First-principles data

intermediate of the gas-phase oxidative addition Rh(hfac)(CO) + HCl → RhH(hfac)Cl(CO), singlet, with both the old and the new bonds; hfac: hexafluoroacetylacetonate by PW6B95-D3(BJ)//ωB97X-D3(BJ) (remark: not checked against measurements) → enthalpy at 298 K relative to the separated reactants -68.5 kJ/mol
monoclinic HfO2 (P2_1/c, no. 14), scandium–copper defect pair (Sc_Hf–Cu_i), charge +1, spin 1/2, about C1 symmetry, nucleus: Cu with 4 O at 1.90 to 1.93 Å, 1 Sc at 2.51 Å and 1 Hf at 2.59 Å, part of the defect and with the most spin by PBEsol on HSE06 geometries → net spin on the atom (in its Voronoi cell) 0.517 electrons